Computed values

r²SCAN+rVV10 run on AlN in the flat-layer P6_3/mmc-type hexagonal structure (planarity imposed), with Ca on 16.7% and Si on 16.7% of cation sites, epitaxially strained to the (0001) plane of the wurtzite phase at +1% biaxial strain, single Al32Ca8Si8N48 SQS finished: effective coordination number of N = 3.1, mean bond length of N = 1.836 Å